Simulation summary

Calculations on Mo3PtB4 (Pmmm) (+1.5% uniaxial strain along [100], other dimensions held) with WC yield a theoretical energy band gap of 0.0 eV. With r²SCAN-L, we obtain for TaNb2WSe8 (No. 187) a density of electronic states g(E) within roughly 0.4 eV on either side of the Fermi level of 0.565 states/eV per atom. With GGA-PBEsol, we obtain for YbHg2P2 (No. 164) (remark: doubtful) a formation energy per atom of -0.4 eV atom⁻¹. With GGA-PBEsol, we obtain for Pd3In2 (P-3m1) a density of 9.862 g/cm^3, an average nearest-neighbor distance ⟨dNN⟩ of 2.696 Å, an a of 4.429 Å, a lattice constant c of 5.442 Å and a mean distance between the Pd site and its first-shell neighbors of 2.814 Å. Calculations on Ca5Ga4Ge (No. 123) with PET-OMat-S (machine-learned potential) (remark: doubtful: it relaxed to a cell whose proportions differ from the given one's by over 8%) yield a single-crystal elastic constant C44 of 38.42 GPa, a VRH Poisson's ratio of 0.226, a polycrystalline longitudinal sound velocity of 4.381 km/s, a polycrystalline transverse sound velocity of 2.606 km/s and a Debye temperature from elastic constants of 295.1 K. Calculations on C10H2Cl2O2S2 (No. 15) with HSE06+D3 yield a CBM effective mass of 3.87 m₀. With GGA-PBEsol, we obtain for Nb2CoIrNi8 (No. 115) (+0.8% uniaxial strain along [100]) a net magnetic moment μ of 0.2 μ_B/atom. Calculations on half-Heusler LiInGe (F-43m) with GGA-PBEsol yield a density of 5.190 g/cm^3, an average nearest-neighbor distance ⟨dNN⟩ of 2.723 Å, an a of 6.289 Å and a mean distance d_avg of the 8 nearest atoms from the Ge site of 2.723 Å. As measured, it has a = 6.304 Å (MgAgAs type).